When a Ga atom (bonded to 4 O at 1.81 to 1.92 Å) in non-crystalline InGaZnO4 (quenched sample no. 5, free of defects) is calculated with r2SCAN meta-GGA (remark: such values missed their lab check; a learned potential made the glass), the ⁷¹Ga NMR quadrupolar coupling parameter C_Q is 20.6 MHz and the η (EFG) is 0.67.

We ran r²SCAN with semicore states on a Ga atom (bonded to 5 O at 1.90 to 1.99 Å) (the higher in coupling of 2 such) in gallium zinc oxide (amorphous, 5 Ga per 1 Zn) (quenched sample no. 2, free of defects) (remark: such values missed their lab check; a learned potential made the glass) and found that its ⁷¹Ga NMR quadrupolar coupling parameter C_Q is 14.3 MHz.

When a Ga atom (bonded to 5 O at 1.87 to 2.02 Å) in indium gallium oxide (amorphous, 3 In per 1 Ga) (quenched sample no. 1, free of defects) is calculated with r2SCAN meta-GGA (remark: such values missed their lab check; a learned potential made the glass), the ⁷¹Ga NMR quadrupolar coupling parameter C_Q is 16.4 MHz and the η (EFG) is 0.73.

When a Ga atom (with a share of the trapped electrons; neighbours O at 1.85, 1.87 and 1.98 Å; nearest metal In at 2.67 Å; 4.91 Å from the defect) at an O vacancy holding one H (charge -1; as H on metal; the missing O was bonded to 3 In and 1 Ga; nearest metals Ga at 1.7 Å, In at 2.4 Å, In at 2.6 Å, In at 2.9 Å and In at 3.4 Å) in amorphous In-Ga-Zn oxide (In:Ga:Zn = 3:1:1) is calculated with HSE06 on r²SCAN geometries (remark: such values missed their lab check; a learned potential made the glass; it may ionize in a larger cell; metals trap two of the electrons, and in HSE06 such forms are almost never as stable as charge +1; includes a lasting rearrangement of the glass; the sign means little, as η is near 1), the ⁷¹Ga NMR quadrupolar coupling parameter C_Q is -19.1 MHz and the η (EFG) is 1.